Computed values

With scalar-relativistic r²SCAN, we obtain for an isolated pair of neutral In and Hf atoms (lowest electronic state found, positive if the Hf end is positive) a μ(R = 1.5 Å) of 3.53 D, a μ(R = 1.6 Å) of 3.21 D, a μ(R = 1.8 Å) of 2.86 D, a μ(R = 2 Å) of 1.32 D, a μ(R = 2.2 Å) of 1.15 D and a μ(R = 2.4 Å) of 0.75 D. With ωB97M-V without VV10//ωB97X-D3(BJ), we obtain for gaseous Mo(OH)3 (name: trihydroxomolybdenum) a dipole moment μ of 1.11 D. With ωB97X-D3(BJ), we obtain for gaseous RuH(C2H5)(CH3)Cp(CO) a μ of 2.83 D. Calculations on gaseous MoO2Cl(NMe2) (name: chloro(dimethylamido)dioxomolybdenum) with ωB97M-V without VV10//ωB97X-D3(BJ) yield a dipole moment μ of 4.83 D.